[r2SCAN] tetragonal Ni4Pd5Ti2Zn [P4/mmm] (remark: the magnetic order is undecided): magnetic moment per atom = 0.07 μB per atom
[r2SCAN] rhombohedral CInSnTi2 [R3m]: average volume per atom = 17.1 Å^3/atom